PBEsol on HSE06 geometries gives the B_Ga-P_N associate in GaN (charge +1, spin 1/2, about Cs symmetry, nucleus: Ga with 3 N at 1.92 to 1.93 Å and 1 P at 2.25 Å, 2.25 Å from the atom with the most spin, mean of 2 alike) (remark: this charge is never the stable one) a CQ(⁶⁹Ga) of 6.98 MHz and a spin-up minus spin-down electron count in the atom's Voronoi cell of 0.010 electrons.